Calculated properties

PBE+D3 predicts that SbB2As3 [P-6m2] has a DOS within ~0.4 eV of EF of 0.181 states/eV per atom.